DFT results

| Compound | Symmetry | Case | Method | Remark | Equilibrium activation energy of diffusion as an interstitial, from its most stable site (W-rich) [eV] | Equilibrium activation energy of diffusion as an interstitial, from its most stable site (C-rich) [eV] |
|---|---|---|---|---|---|---|
| WC | P-6m2 | V impurity, rich limits set by the pure elements or spontaneous vacancies, ignoring other compounds | RPBE on r²SCAN geometries | not checked against measurements | 10.32 | 10.73 |